DFT results

NaAuSb [F-43m] / r²SCAN / share of sunlight that a flat surface absorbs: 44 % / plasmonic quality −ε1/ε2 at 633 nm: 0.97 / reflectance at 633 nm: 57 % / transmittance of daylight through a film 10 nm thick: 70 % / contrast of the reflectance between polarisations at 633 nm: 0 points / ratio of the second-greatest to the greatest of the three principal plasma energies: 1
Li<sub>2</sub>Mg<sub>5</sub>Hf<sub>10</sub>N<sub>16</sub> [R-3m] / r²SCAN / volume: 11 Å³/atom
SrRu<sub>2</sub>Si<sub>2</sub> [I4/mmm] / r²SCAN / density: 6.26 g/cm³ / energy above competing phases: 23 meV/atom / cohesive energy: 5.48 eV/atom / states at Fermi level: 0.36 per eV per atom
SnSiP [P-3m1] / optB86b-vdW / density: 4.39 g/cm³ / energy above competing phases: 41 meV/atom / states at Fermi level: 0.25 per eV per atom
HgPb5Bi2 [I4/mmm] / r2SCAN+rVV10 / net moment: 0.0 μB/atom
Li<sub>2</sub>CoF<sub>4</sub> [Cmmm] / r2SCAN+U (remark: the magnetic order is undecided) / net moment: 0.4 μB/atom
HoNbO<sub>4</sub> [C2/c] / r²SCAN / density: 7.35 g/cm³ / energy above competing phases: -117 meV/atom
ZnI<sub>2</sub> [I-42d] / r2SCAN+rVV10 / energy of formation: -0.7 eV/atom; vs observed: ZnI2 (I41/acd): formation enthalpy = -209 kJ/mol (298 K)
CaPbTe<sub>2</sub> [P4/mmm] / r2SCAN, of the electrons alone, at long wavelengths / birefringence: 0.140 / refractive index: 3.666
CuC<sub>4</sub>N<sub>3</sub> [Cc] / an optimally tuned hybrid (PBE-based) / tuned share of exact exchange at short range: 26.5 % / spread of the Wannier function that it's tuned on: 1.83 Å²
CdSe [F-43m] / a learned potential, quasi-harmonic to first order, on a structure that the potential relaxed and DFT didn't / thermal expansion along c at 300 K by a learned potential: 3.0 10⁻⁶/K; vs observed: CdSe (hexagonal, P63mc): linear thermal expansion coefficient = 2.8 10⁻⁶/K (single crystal, along c)
GdF3 [P63/mmc] / r²SCAN / volume: 12 Å³/atom